First-principles data

Calculations on TiNb2Co9 [Cmmm, no. 65] with PET-OMat-S (machine-learned potential) yield a V/N of 11.9 Å³ per atom.
With DFT-r2SCAN, we obtain for the (11-20) HfOTe surface [P3m1, no. 156] (5.3 Å thick layer) a calculated E_gap of 1.32 eV.
With DFT-PBEsol, we obtain for a neutral O interstitial in Mg3HgSTe3 [P3m1] (32-atom cell) a largest displacement magnitude among host-lattice atoms of 1.042 Å.
Calculations on MoSTe [P3m1] with MS2 yield a density of states N(E) averaged over approximately EF ± 0.4 eV of 0.115 states/eV per atom.
Calculations on the (10-10) PtFe surface [R-3m, no. 166] (6.3 Å thick layer) with DFT-PBEsol yield a density of states N(E) averaged over approximately EF ± 0.2 eV of 1.001 states/eV per atom, a spin polarisation of the electronic states near the Fermi level of -60.15 % and a maximum atom-resolved spin moment of 3.058 Bohr magnetons.
With DFT-PBEsol, we obtain for Si substituting for Al (site 2 of 2) in InAl3As4 [I4/mmm] (1 in 12) an a-axis length of 5.368 Å, a c of 10.72 Å, a ⟨d⟩ from the doped site to its 6 NNs of 2.583 Å and a ΔV_atom/V_atom of -0.297 %.
With DFT-PBEsol, we obtain for the (11-20) Li5Mg surface [P-6m2, no. 187] (4.6 Å thick layer) a vacuum work function of 2.99 eV.
Calculations on the (001) surface of alpha-ZrSi [Pnma] (10.6 Å film) with DFT (LDA) (remark: doubtful: it includes the strain energy of another functional's geometry) yield a specific surface energy of 2.63 J m-2.
Calculations on a slab model of the (110) surface of nickel monoaluminide (around 10 angstroms thick, outermost aluminum swapped out for iron) with DFT-PBEsol yield a magnetization M of 0.69 μ_B/atom.
With DFT-PBE, we obtain for the (110) TiTaRu2 surface [P4/mmm, no. 123] (8.8 Å thick layer) a density of states N(E) averaged over approximately EF ± 0.2 eV of 0.725 states/eV per atom.
Calculations on O_N (site 1 of 3) in ZrTi4N5 [Immm, no. 71] (dopant: O, 10%) with SCAN yield a density of states N(E) averaged over approximately EF ± 0.4 eV of 0.401 states/eV per atom.
With DFT-PBEsol, we obtain for TiMo3C2N2 [P3m1, no. 156] a density of states N(E) averaged over approximately EF ± 0.4 eV of 0.432 states/eV per atom, a spin polarisation of the electronic states near the Fermi level of -2.14 %, a maximum atom-resolved spin moment of 0.248 Bohr magnetons and a mixing energy relative to TiMo3N4 and TiMo3C4 in the P-6m2 structure of -46.88 meV/atom.
Calculations on the (10-10) NiAs-type SnCu surface (7.1 Å thick layer) with DFT (LDA) yield a vacuum work function of 4.43 eV.
Calculations on Ge2Si5C5 [Cm, no. 8] with DFT-r2SCAN yield a V/N of 15.6 Å³ per atom.
With PBE+D3, we obtain for Pb_In (site 3 of 3) in In7Bi [P-6m2, no. 187] (dopant: Pb, 14.3%) (remark: doubtful: the k-mesh, or the interpolation on it, may be too coarse) a density of states N(E) averaged over approximately EF ± 0.4 eV of 0.500 states/eV per atom.
Calculations on Mg2Si2As3P [C2, no. 5] with DFT-PBEsol yield a P–neighbour distance averaged over the 2 closest atoms of 2.257 Å and an As–neighbour distance averaged over the 2 closest atoms of 2.353 Å.